Simulation summary

- KAgMnI$_{4}$ (I$\bar{4}$): HSE06 theoretical minimum direct band gap 3.67 eV, theoretical band gap including spin-orbit coupling 3.44 eV
- CsKPdF$_{6}$ (P3m1): HSE06 theoretical minimum direct band gap 4.57 eV, theoretical band gap including spin-orbit coupling 4.51 eV
- La$_{2}$AgAuSn$_{2}$ (P3m1): r2SCAN bulk modulus 70 GPa
- Tl$_{2}$MnGeSe$_{4}$ (I$\bar{4}$2m): r2SCAN+rVV10 NN Ge–Se separation 2.38 angstrom, NN Mn–Se separation 2.57 angstrom, first-neighbor distance r(Tl–Tl) 3.27 angstrom
- Zr$_{6}$ON$_{2}$ (Pnnm): r2SCAN V$_{zz}$ at the O nucleus -0.62 ×10²¹ V/m², oxygen electric field gradient (EFG) asymmetry parameter 0.40, modulus of the oxygen nuclear quadrupole coupling e²Qq/h 0.386 MHz, maximum oxygen nuclear quadrupole resonance (NQR) frequency 0.112 MHz, V$_{zz}$ at the N nucleus 0.65 ×10²¹ V/m², nitrogen electric field gradient (EFG) asymmetry parameter 0.30
- Y$_{6}$AuIn$_{5}$ (Cmmm): r2SCAN elastic tensor component C$_{44}$ 44.5 GPa, elastic tensor component C$_{55}$ 46.2 GPa, elastic tensor component C$_{66}$ 3.8 GPa
- BaAg$_{2}$BS$_{4}$ (I$\bar{4}$2m): r2SCAN average interband contribution to Im(ε) in the 800–2500 nm range 8.0
- Ba3Np2PuO9 (C2/m): r2SCAN hole effective mass along the b axis 9.5 m_e, hole effective mass along [101] 9.9 m_e
- MgMo$_{2}$O$_{2}$(PO$_{4}$)$_{2}$ (P$\bar{1}$): r2SCAN+U elastic tensor component C$_{11}$ 172 GPa, elastic tensor component C$_{12}$ 56.8 GPa, elastic tensor component C$_{13}$ 61.5 GPa, elastic tensor component C$_{22}$ 255 GPa, elastic tensor component C$_{23}$ 69.6 GPa, elastic tensor component C$_{33}$ 207 GPa
- K$_{3}$Tm$_{2}$BiSe$_{6}$ (C2/m): HSE06 (remark: 4f levels left out) theoretical E$_{gap}$ 3.35 eV
- La$_{2}$Ti$_{2}$O$_{7}$ (C2/m): r2SCAN energy separation between the two highest valence bands 0.08 eV
- Ca$_{2}$MgAu$_{2}$ (C2/m): r2SCAN NN Mg–Au separation 2.69 angstrom, NN Ca–Au separation 3.07 angstrom
- Zr6ZnIn5 (Cmmm): r2SCAN bulk modulus 101 GPa
- HfCuIn2 (P4/mmm): r2SCAN modulus of the copper nuclear quadrupole coupling e²Qq/h 11.7 MHz, maximum copper nuclear quadrupole resonance (NQR) frequency 5.84 MHz, V$_{zz}$ at the In nucleus 15.3 ×10²¹ V/m², indium electric field gradient (EFG) asymmetry parameter 0.30, modulus of the indium nuclear quadrupole coupling e²Qq/h 285 MHz, maximum indium nuclear quadrupole resonance (NQR) frequency 47.1 MHz
- Ta$_{2}$Nb$_{5}$Ir (I4/mmm): r2SCAN DOS at the Fermi level 0.64 per eV per atom
- VWPt2 (Cmmm): r2SCAN orbital-resolved DOS at E$_{F}$ for V 3d (eV⁻¹ per V atom) 0.75, orbital-resolved DOS at E$_{F}$ for W 5d (eV⁻¹ per W atom) 0.80, orbital-resolved DOS at E$_{F}$ for Pt 5d (eV⁻¹ per Pt atom) 0.23
- Hf$_{3}$As (C2/c): r2SCAN heat of formation -0.72 eV per atom
- KMnPu2Se4 (Cmcm): r2SCAN+rVV10 modulus of the Mn atomic spin moment with SO coupling 4.05 μB, modulus of the Pu atomic spin moment with SO coupling 4.78 μB, total spin moment M$_{spin}$ with spin–orbit coupling (SOC) 5.69 μB per formula unit
- Rb$_{3}$(O$_{2}$)F$_{5}$ (Cc): r2SCAN first-neighbor distance r(O–O) 1.20 angstrom, first-neighbor distance r(F–F) 1.97 angstrom, NN Rb–F separation 2.69 angstrom
- Pd$_{2}$AgAl$_{8}$ (C2/m): r2SCAN DOS at the Fermi level 0.20 per eV per atom
- Tl$_{2}$CaCdCl$_{6}$ (P4mm): r2SCAN+rVV10 ab-plane effective electron mass 0.59 m_e, electron effective mass along the c axis 0.44 m_e
- Ba$_{2}$RhPd$_{3}$Bi$_{4}$ (P$\bar{4}$m2): r2SCAN+rVV10 Bader volume averaged over Ba sites 26.9 Å3, Bader volume averaged over Rh sites 23.2 Å3, Bader volume averaged over Pd sites 23.2 Å3, Bader volume averaged over Bi sites 27.8 Å3
- LaPd$_{2}$PtSi (P4mm): r2SCAN theoretical band gap including spin-orbit coupling 0.00 eV
- Tl$_{2}$CdMnCl$_{6}$ (R$\bar{3}$): r2SCAN+U+rVV10 NN Mn–Cl separation 2.51 angstrom, NN Cd–Cl separation 2.60 angstrom, NN Tl–Cl separation 3.19 angstrom